DFT results

Crystal	Symmetry	Case	Method	Remark	Result
monoclinic AlGaIrCa(001)	C2/m, monoclinic	14.2 Å film	OFR2	-	electron work function 3.90 eV
hexagonal Ir₃Ca₅S₁₂	P-62m, hexagonal	-	optB88-vdW	doubtful: it includes the strain energy of another functional's geometry	formation enthalpy -1.30 eV per atom
monoclinic Ga₃In₃SSe₅	Cm, monoclinic	-	DFT (LDA)	-	hole effective mass mh* harmonically averaged over directions 0.219 m0
SrZrSbAsO8	Cm	-	DFT (r2SCAN)	-	formation enthalpy -2.29 eV per atom
Sc3Sb2Te	P63/mmc	Cl substituting for Te, 1 in 6	DFT (r2SCAN)	-	lattice parameter along the a axis 4.159 Å; cell parameter along the c axis 20.34 Å; mean dopant–neighbour distance over the 6 closest atoms 3.057 Å; volume change per atom -0.548 %
LiZnCl3	Cmc21	-	rVV10	-	calculated energy gap 3.92 eV
hexagonal Ti₄SiC₂Sb	P-6m2, hexagonal	Si(C)⁰ defect, 32-atom cell	BEEF-vdW	-	mean density of states in a window of roughly ±0.4 eV centred on EF 0.530 states/eV per atom
monoclinic WTa₂HfC₄	P2/m, monoclinic	-	hybrid DFT (HSE06)	-	formation enthalpy -0.60 eV per atom